DFT results

At the r2SCAN+U level, F6LiMo (C2/m) shows a mean Li Bader volume of 3.0 Å^3, a mean Mo Bader volume of 8.9 Å^3 and a mean F Bader volume of 15.4 Å^3.
At the r²SCAN level, Ag2MgZn10 (Fmmm) (remark: metallic, and in good metals electrons carry most of the heat) shows a B/G ratio of 3.54, a longitudinal sound velocity vL of 4.04 km s⁻¹, a shear wave velocity of 1.83 km s⁻¹, a mean sound velocity vm of 2.06 km s⁻¹, a Debye temperature θD of 245 K and a minimum phonon thermal conductivity of 0.68 W/m·K.
According to r²SCAN, Ga8Pd (I4/mmm) has a volume of 17.7 Å³ per atom.
According to r²SCAN, B2Eu3Ni13 (P6/mmm) has a mean Eu Bader volume of 16.8 Å^3, a mean Ni Bader volume of 12.8 Å^3 and a mean B Bader volume of 7.7 Å^3.